Calculated properties

In2 Mg1 Nd3 (space group P-3m1) was studied in DFT (r2SCAN), where its formation energy per atom equals -0.49 eV atom⁻¹.
OsSi17N24 (space group Pm) (no spin) was studied in DFT (r2SCAN), where its formation energy per atom equals -1.11 eV atom⁻¹.
Within DFT (r2SCAN), Co1 Te31 Zr32 (space group Cm) is found to have a formation energy per atom of -0.95 eV atom⁻¹.
TaNi2TeSe (space group Pnma) was studied in r2SCAN+rVV10, where its formation energy per atom equals -0.50 eV atom⁻¹.
S2 Te3 Y4 (space group C2/m) was studied in DFT (r2SCAN), where its formation energy per atom equals -1.90 eV atom⁻¹.
Within DFT (r2SCAN), Al1 Tc2 Zr3 (space group P4/mmm) is found to have a formation energy per atom of -0.50 eV atom⁻¹.
Nb1 Ni6 Sc1 (space group Pmm2) was studied in MS2, where its formation energy per atom equals -0.29 eV atom⁻¹.
Within r2SCAN+rVV10, As1 Mn1 O6 Pt1 (space group P-31c) is found to have a formation energy per atom of -1.32 eV atom⁻¹.